Compound & Space group & Case & Method & Remark & Oxygen-17 hyperfine interaction tensor eigenvalue closest to zero [MHz] & ¹⁷O principal hyperfine coupling constant (middle by magnitude) [MHz] & Largest-magnitude principal value of the ¹⁷O hyperfine tensor [MHz] & Core contribution to the ¹⁷O Fermi contact term [MHz] \\
\hline
monoclinic HfO2 & P21/c & Nb on Hf's site next to Si on Hf's site, charge 0, spin 1/2, about C1 symmetry, nucleus: O with 1 Nb at 2.01 Å and 2 Hf at 2.15 to 2.18 Å, 2.01 Å from the atom with the most spin & hybrid DFT (HSE06) & - & -3.37 & 4.72 & 7.93 & 0.00 \\
α-Al2O3 & R-3c & Tc on Al's site, charge +2, spin 1, about C1 symmetry, nucleus: O with 1 Tc at 1.87 Å and 3 Al at 1.91 to 2.11 Å, 1.87 Å from the atom with the most spin & hybrid DFT (HSE06) & - & 5.38 & 6.79 & -15.9 & 4.32 \\
HfZrO4 & Pc & Ta on Hf's site, polar orthorhombic phase, Hf and Zr in alternate (001) planes, charge 0, spin 1/2, about C1 symmetry, nucleus: O with 1 Ta at 2.09 Å, 2 Zr at 2.14 to 2.25 Å and 1 Hf at 2.28 Å, 2.09 Å from the atom with the most spin & hybrid DFT (HSE06) & - & -2.54 & 4.14 & 5.86 & 0.16 \\
alpha-quartz SiO2 & P3221 & C on Si's site next to S on O's site, charge -1, spin 1/2, about C1 symmetry, nucleus: O with 1 C at 1.36 Å and 1 Si at 1.62 Å, 1.36 Å from the atom with the most spin & hybrid DFT (HSE06) & a lower, rearranged state exists & 6.07 & 6.90 & -48.6 & 13.6 \\
monoclinic ZrO2 & - & substitutional sulfur impurity at the oxygen site, charge +3, spin 1/2, on the O site with 3 Zr at a mean 2.09 Å, about C1 symmetry, nucleus: O with 3 Zr at 2.11 to 2.27 Å and 1 S at 2.20 Å, 2.2 Å from the atom with the most spin & hybrid DFT (HSE06) & this charge is never the stable one & -7.47 & -8.34 & -71.4 & 17.5 \\